{"compound": "atomic H adsorbed on Al-terminated RuAl(100) precovered with 1.9 chd per nm²", "system": "1.61 nm² cell, chd: 1,3-cyclohexadiene", "method": "rev-vdW-DF2", "remark": "this method missed its lab check on clean surfaces; the program warned about an electronic state", "ΔE_form, H2(g) reference [eV]": -0.24}
{"compound": "Cu(CH3C(O)CHC(CH2)O) adsorbed on Al/Cu-terminated η2-CuAl(001) (axes b < c < a)", "method": "r2SCAN+rVV10//rev-vdW-DF2", "remark": "the same calculation in rev-vdW-DF2 missed its lab check", "formation energy taking Cu(s), CH4(g), H2O(g) and H2(g) as the reference states [eV]": 3.94}
{"compound": "F_i in a-In2O3", "system": "site where it relaxes to a fluoride ion in the -1 charge state, d(F–In) = 2.17, 2.19, 2.59 Å, EF = EC, μ_F = ½E(F2)", "method": "DD-PBE0", "remark": "a learned potential made the glass; not checked against measurements; one site in one model", "formation energy in charge state -1 [eV]": -2.80}
{"compound": "adsorbed CH3CHOH on the rhodium (111) surface already bearing 1.9 methylcyclopentadienyl groups per square nanometer", "system": "lateral cell area: 1.57 nm²", "method": "rev-vdW-DF2", "remark": "this method missed its lab check on clean surfaces", "formation energy relative to CH4(g), H2O(g) and H2(g) [eV]": 1.43}
{"compound": "Ir(cod)Cp adsorbed on Ir(211) precovered with 7.7 O per nm²", "system": "1.82 nm² cell, cod: 1,5-cyclooctadiene", "method": "r2SCAN+rVV10//rev-vdW-DF2", "remark": "the same calculation in rev-vdW-DF2 missed its lab check on clean surfaces", "formation energy (against Ir(cod)Cp(g)) [eV]": -2.35}
{"compound": "adsorbed CH3C(CH3)NC(CH2)NCH(CH2)CH2 on Ni–Si-terminated NiSi(010) (lattice constants ordered b < a < c)", "method": "RPBE//rev-vdW-DF2", "remark": "the same calculation in rev-vdW-DF2 missed its lab check; may include a sideways shift of the top layer, which this method favours", "formation energy relative to CH4(g), NH3(g) and H2(g) [eV]": 9.98}
{"compound": "SiCl3 at Ni-terminated Ni2Si(100) (δ phase, b < a < c axis convention) precovered by 2.9 PF3 per nm²", "system": "lateral cell area: 1.05 nm²", "method": "r2SCAN+rVV10//rev-vdW-DF2", "remark": "the same calculation in rev-vdW-DF2 missed its lab check on clean surfaces", "formation energy relative to HCl(g), SiH4(g) and H2(g) [eV]": -4.21, "change in adsorption energy relative to the clean surface (positive = weaker binding) [eV]": 0.02}
{"compound": "an O vacancy near the interface of Al2O3 on In-terminated InP(001)", "system": "0.7 Å into the amorphous Al2O3 from interface 2, the lower cation-terminated (001) face of InP against Al2O3, at a site bonded to 2 Al + 1 In, Fermi level at the VBM of InP, against O2 molecules", "method": "HSE06", "remark": "one site in one model; a lower structure may be missing; not checked against measurements", "defect formation energy in charge state +2 [eV]": 4.38}
{"compound": "near-interfacial H_i defect in the SiO2-on-4H-SiC(11-20) structure", "system": "0.1 Å into the amorphous SiO2 from interface 1, bonded to 1 C at charge +1, bonded to 2 Si at charge -1, Fermi level at the VBM of 4H-SiC, against H2 molecules", "method": "HISS", "remark": "one site in one model; not checked against measurements", "defect formation energy in charge state +1 [eV]": -0.64, "defect formation energy in charge state 0 [eV]": 1.58}
{"compound": "Zn replacing Si near the interface of an amorphous SiO2 layer on amorphous InGaZnO4", "system": "1.1 Å into the amorphous SiO2 from interface 1, at a site bonded to 4 O, Fermi level at the VBM of amorphous InGaZnO4, against hcp Zn and Si", "method": "HSE06", "remark": "one site in one model; includes a wider rearrangement of the stack; not converged with the cell's size; a hybrid's energy for a metal is a doubtful reference; not checked against measurements", "defect formation energy in charge state 0 [eV]": 7.60, "defect formation energy in charge state -1 [eV]": 8.96, "defect formation energy in charge state -2 [eV]": 10.19}
{"compound": "Ga-site vacancy close to the HfO2/GaN(0001) interface", "system": "6.1 Å into GaN off interface 1, the Ga polar face (0001) of GaN abutting HfO2, 4 N bonds, Fermi level at the valence-band edge of GaN, Ga referenced to α-Ga", "method": "r2SCAN", "remark": "one site in one model; the defect moves or rebonds away from this site; not checked against measurements", "defect formation energy in charge state +4 [eV]": 6.76, "defect formation energy in charge state +3 [eV]": 6.57, "defect formation energy in charge state +2 [eV]": 7.12}
{"compound": "V_O near the interface of amorphous Al2O3 deposited on monolayer MoS2", "system": "1.5 Å inside amorphous Al2O3 from interface 1, site coordinated by 3 Al, Fermi level at the valence band maximum of single-layer MoS2, relative to O2 molecules", "method": "r2SCAN+rVV10", "remark": "one site in one model; not checked against measurements", "defect formation energy in charge state 0 [eV]": 6.43}